First-principles data

At the PET-OMat-S (machine-learned potential) level, monoclinic CoPd (C2/m, monoclinic) ((100) biaxial strain, ε = +0.5%) shows a volume of 13 Å³ per atom.